DFT results

hcp Ru(0001) / W-terminated W5Si3-type W5Si3(110) junction, layers listed bottom to top, 16:3 commensurate supercell, up to 0.9% strain, close-packed directions misaligned by 9° between successive crystals / r2SCAN (remark: an idealized interface; the two crystals' first layers interlock; a lower structure may exist) / interface interlayer spacing, Ru below, W5Si3 above 0.16 angstrom